At the HSE06 level, the (100) surface of RbO4Br (space group Pnma) (4.7 Å film) shows an IP of 8.80 eV. According to HISS+SOC, the (010) Li2Ba2ZrS5 surface (space group C2/m) (film thickness 6.0 Å) has an IP of 5.28 eV. At the TASK level, the (110) ordered LaAs0.5Sb0.5 surface (space group P4/mmm) (film thickness 9.4 Å) shows an IP of 3.60 eV. According to r2SCAN+D3(BJ)-ATM+SOC, the (11-20) surface of LiBa2AgP2 (space group P-6m2) (8.9 Å film) has an IP of 3.15 eV. At the TASK level, the (11-20) ordered Cs0.5K0.5ZnAs surface (space group P-3m1) (film thickness 10.5 Å) shows an IP of 3.41 eV. At the LDA level, the (010) MgZn2S3 surface (space group Imm2) (film thickness 5.8 Å) shows an IP of 6.64 eV. At the SG4 level, the (100) LiCl2 surface (space group P-1) (film thickness 17.5 Å) shows an IP of 6.83 eV. At the rev-vdW-DF2+U level, a sheet of FeC6Sn2N6 (space group P-3) (2 layers) shows an IP of 5.81 eV.